| Compound | Symmetry | Case | Theory | Remark | Result |
|---|---|---|---|---|---|
| tetragonal Cr2ZnO4 | I41/amd | - | revPBE | - | net magnetization 0.0 μB per atom |
| Cd3Se2Te | Immm | - | LAK | doubtful: it includes the strain energy of another functional's geometry | heat of formation -0.5 eV atom⁻¹ |
| MgSeO | R3 | on the lattice of MgTeO | PBE | - | theoretical smallest direct gap 1.352 eV |
| cubic BaCa3O | Pm-3m | - | SevenNet-0 (machine-learned potential) | - | wavenumber of the lowest-lying optical phonon at the Brillouin zone centre (negative if imaginary) -231.2 cm-1 |